* KSb (P212121, No. 19), temperature: 300: Boltzmann equation in PET-MAD, on a structure that the potential relaxed and DFT didn't MLIP-BTE ⟨κ_lat⟩ at 300 K 0.39 W/m-K, highest principal lattice thermal conductivity at 300 K from the Peierls–Boltzmann equation with a machine-learned force field 0.54 W/m-K, κ_L along the lowest-κ direction at 300 K (MLIP, BTE) 0.24 W/m-K, ratio of κ_L along the most conductive direction to that along the least conductive at 300 K (Boltzmann transport, ML interatomic potential) 2.23, orientation-averaged phonon thermal conductivity at 300 K excluding phonon-isotope scattering (BTE with MLIP force constants) 0.39 W/m-K, average fractional linewidth Γ/ω at T = 300 K from the phonon BTE with an ML potential 4.8 %
* Li2GeTeO6 (R3, No. 146), temperature: 300: Boltzmann equation in PET-MAD, on a structure that the potential relaxed and DFT didn't MLIP-BTE ⟨κ_lat⟩ at 300 K 9.22 W/m-K, highest principal lattice thermal conductivity at 300 K from the Peierls–Boltzmann equation with a machine-learned force field 11.99 W/m-K, κ_L along the lowest-κ direction at 300 K (MLIP, BTE) 3.68 W/m-K, ratio of κ_L along the most conductive direction to that along the least conductive at 300 K (Boltzmann transport, ML interatomic potential) 3.26, orientation-averaged phonon thermal conductivity at 300 K excluding phonon-isotope scattering (BTE with MLIP force constants) 9.36 W/m-K, average fractional linewidth Γ/ω at T = 300 K from the phonon BTE with an ML potential 2.3 %
* Ce2N2Se (P-3m1, No. 164), temperature: 300: Boltzmann equation in PET-OMat, on a structure that the potential relaxed and DFT didn't MLIP-BTE ⟨κ_lat⟩ at 300 K 10.70 W/m-K, highest principal lattice thermal conductivity at 300 K from the Peierls–Boltzmann equation with a machine-learned force field 12.18 W/m-K, κ_L along the lowest-κ direction at 300 K (MLIP, BTE) 7.73 W/m-K, ratio of κ_L along the most conductive direction to that along the least conductive at 300 K (Boltzmann transport, ML interatomic potential) 1.58, orientation-averaged phonon thermal conductivity at 300 K excluding phonon-isotope scattering (BTE with MLIP force constants) 10.99 W/m-K, average fractional linewidth Γ/ω at T = 300 K from the phonon BTE with an ML potential 1.5 %